DFT results

- N₃ScTi₂ (Immm), dilute solid solution of silicon: DFT-r2SCAN heat of solution of Si 1.13 eV, heat of solution of Si at saturation 2.35 eV, change of volume by one atom of Si -6.0 Å³
- MoW₇ (Im-3m), dilute solid solution of silicon: DFT-r2SCAN heat of solution of Si 0.24 eV, heat of solution of Si at saturation 1.51 eV, change of volume by one atom of Si -3.4 Å³
- Zr6CN (P-31c), dilute Si solute: DFT-r2SCAN heat of solution of Si -0.69 eV, heat of solution of Si at saturation 1.79 eV, change of volume by one atom of Si 13.4 Å³
- Co₇Fe₃ (C2/m), dilute solid solution of silicon: DFT-r2SCAN heat of solution of Si -0.94 eV, heat of solution of Si at saturation 0.28 eV, change of volume by one atom of Si -0.8 Å³